DFT results

## initially bare Rh(111), after adsorbing 1.3 Cl per nm², 0.75 nm² cell
r2SCAN+rVV10 results
remark: from a provisional projection; its electronic state is in doubt; r2SCAN+rVV10's magnetism here may be an artefact
mean Cl-Rh ICOHP (added Cl bonded to 3 Rh, in an fcc hollow): -1.85 eV
mean Cl-Rh bond order ICOBI (added Cl bonded to 3 Rh, in an fcc hollow): 0.26

## H/Si(100)-(2×1) with H-Si-Si-H dimers, etch step (*Si)2(*SiH)Si• + CF4(g) → (*Si)2(*SiH)SiF + CF3(g) (the dangling bond taking F from CF4), 1.18 nm² cell
HSE06-D3(BJ)//r2SCAN+rVV10 results
remark: its k-points omit Γ, so the gap may be too wide
calculated gap of the thin slab with its surface states (before the step): 1.47 eV
highest occupied level of the slab (before the step, relative to vacuum): -5.29 eV
lowest unoccupied level of the slab (before the step, relative to vacuum): -3.82 eV
calculated gap of the thin slab with its surface states (at the transition state): 1.01 eV
calculated gap of the thin slab with its surface states (after the step, with any gaseous product gone): 2.09 eV
highest occupied level of the slab (after the step, with any gaseous product gone, relative to vacuum): -5.70 eV

## Sn(NMe2)4 adsorbed on bare bixbyite Y2O3(111), coverage 0.52 per nm², intact
rev-vdW-DF2//r2SCAN+rVV10 results
remark: not checked against measurements
adsorption energy (negative if bound): -2.39 eV

## α-aluminum(III) oxide [R$\bar{3}$c], Cu–La defect pair (Cu$_{\mathrm{i}}$–La$_{\mathrm{Al}}$), charge +3, spin 1, about C1 symmetry, nucleus: O with 4 Al at 1.90 to 2.13 Å and 1 Cu at 1.92 Å, 1.92 Å from the atom with the most spin
DD-PBE0 on HSE06 geometries results
isotropic ¹⁷O hyperfine coupling a: -20.9 MHz
axial ¹⁷O hyperfine coupling b (A∥ = a + 2b): -14.9 MHz
net spin on the atom (in its Voronoi cell): 0.154 electrons

## low-cristobalite SiO$_{2}$(101) (single-silanol coverage: 4.9 nm⁻²), band of the O-H stretch of hydrogen-bonded OH bonded to Si (mixed with the O-H stretch of hydrogen-bonded OH bonded to Hf and Si; one mode per cell) at the reacting site after the step O-HfI3* + H2O → O-HfI2(OH)* + HI (earlier: HfI4 binds at O-H and loses I as HI), 1.6 nm² cell
rev-vdW-DF2 results
remark: not checked against measurements; the product may have lower forms
infrared intensity (per cell, field normal to the surface): 40 km/mol

## polar orthorhombic hafnium(IV) oxide [Pca2$_{1}$], Sr–Sr defect pair (SrHf–SrHf), in its lowest form at each charge
hybrid DFT (HSE06) results
remark: the supercell may bias an open shell's anisotropy; not checked against measurements
lowest principal value of the elastic dipole (positive if it expands the crystal) (charge -1, Fermi level at the valence band top): 29.3 eV
middle principal value of the elastic dipole (positive if it expands the crystal) (charge -1, Fermi level at the valence band top): 40.1 eV
highest principal value of the elastic dipole (positive if it expands the crystal) (charge -1, Fermi level at the valence band top): 47.6 eV

## porous organosilica glass (SiCOH) with Me/Si = 2/3 (simulation cell: Si$_{27}$C$_{18}$O$_{45}$H$_{54}$), reaction Si-CH3 + CH3OH → Si-OCH3 + CH4 of one molecule with one Si-CH3 bond, at one 1.84 Å bond picked for a low transition state, with the attacked Si bonded to 3 O and 1 C, and the leaving C to 3 H and 1 Si at angles of 110°, 111° and 111° to the bond
r2SCAN+rVV10 results
remark: this method missed its lab check on reaction energies; the glass is a bond-switching model
reaction energy (from the free gas and the empty glass, with the by-product removed to the gas, negative if favourable): -1.27 eV

## P-4m2 phase of GaAlAs$_{2}$ with magnesium substituted for 6.25% of its aluminum atoms (6.8×10²⁰ dopants per cm³), ordered alloy, periodic array of neutral dopants, at the undoped r2SCAN lattice, no spin-orbit coupling
LAK on r2SCAN geometries results
remark: the same calculation in HSE06 missed its lab check
optical effective mass along c (undoped host with as many holes in rigid bands): 0.498 m_e
optical effective mass perpendicular to c (undoped host with as many holes in rigid bands): 0.499 m_e